Calculated properties

* Li3Rh2NpS6 (space group C2/m, no. 12): HSE06 hybrid DFT calculated bandgap energy 1.2 eV
* YZr4Ir5 (space group P4/mmm): r2SCAN meta-GGA DOS(EF) 0.72 per eV per atom
* Sr2Mg16In (space group R3m): r2SCAN meta-GGA main component Vzz of the EFG tensor at In -4.46 ×10²¹ V/m², η of the EFG at In 0.00, magnitude of the In quadrupole coupling constant 83.2 MHz, position of the highest-frequency peak in the indium NQR spectrum 13.9 MHz
* V2Os2Al (space group I4/mmm): r2SCAN meta-GGA formation energy from the elements -0.6 eV/atom